Q: What does PET-MAD-S 1.6+D3(BJ) (machine-learned potential) give for Ga1 H5 K2 (space group P4/mmm) (remark: without LO-TO splitting)?
A: The top zone-centre optical mode is 1404 cm-1.

Task: estimate the DFT-PBEsol result for Ni2 Pt7 (space group P-31m) (+1.6% equibiaxial strain in (11-20)) (remark: without LO-TO splitting).
Answer: top zone-centre optical mode 199 cm-1

Q: What does DFT-PBEsol give for W2SiP (space group P4mm) (remark: without LO-TO splitting)?
A: The top zone-centre optical mode is 380 cm-1.

Task: estimate the PET-OMAD-S (machine-learned potential) result for Sc2SnSe4 (space group C2/m) (remark: without LO-TO splitting).
Answer: top zone-centre optical mode 275 cm-1

Q: What does DFT-PBEsol give for Hf1 Se2 Sn1 Te2 (space group C2/m) (remark: without LO-TO splitting)?
A: The top zone-centre optical mode is 194 cm-1.

Q: What does PET-MAD-S 1.6 (machine-learned potential) give for Cd3Mg4S6Se (space group R3m) (remark: without LO-TO splitting)?
A: The top zone-centre optical mode is 397 cm-1.

Task: estimate the DFT-PBEsol result for As1 Cd2 I1 (space group I-42d) (P = 2 GPa) (remark: without LO-TO splitting).
Answer: top zone-centre optical mode 259 cm-1

Task: estimate the DFT-PBEsol result for cubic BaFeO3 (space group Pm-3m) (P = 3 GPa) (remark: without LO-TO splitting).
Answer: top zone-centre optical mode 461 cm-1

Task: estimate the DFT-PBEsol result for NbO2 (space group C2/m) (remark: without LO-TO splitting).
Answer: top zone-centre optical mode 709 cm-1

Q: What does DFT-r2SCAN give for TiMo2TaSi4 (space group Pmm2) (+3% uniaxial strain along [010]) (remark: without LO-TO splitting)?
A: The top zone-centre optical mode is 398 cm-1.

Task: estimate the PET-OMAD-S (machine-learned potential) result for titanium(IV) nitride (space group C2/m) (remark: without LO-TO splitting).
Answer: top zone-centre optical mode 767 cm-1

Task: estimate the r²SCAN+D3(BJ) result for Al2Te5 (space group Cmc21) (remark: without LO-TO splitting).
Answer: top zone-centre optical mode 387 cm-1